First-principles data

Q: What does DFT-HSE06 give for a nearest-neighbor Mg_{C}–C_{i} pair in C (space group Fd-3m, No. 227) (most stable geometry for each charge state)?
A: The ε(-1/-2) − E_VBM at ΔV/V = -1.5% (hydrostatic) is 4.461 eV, the ε(-1/-2) − E_VBM at ΔV/V = +1.5% (hydrostatic) is 4.432 eV, the (-1/-2) transition level above the valence band maximum under -2% biaxial (001) in-plane strain, for the lowest-energy orientation is 4.201 eV, the (-1/-2) transition level above the valence band maximum under +2% biaxial (001) in-plane strain, for the lowest-energy orientation is 4.092 eV, the (-1/-2) charge transition level above the VBM at -1% strain under uniaxial stress along [110], most favorable defect orientation is 4.377 eV and the (-1/-2) charge transition level above the VBM at +1% strain under uniaxial stress along [110], most favorable defect orientation is 4.360 eV.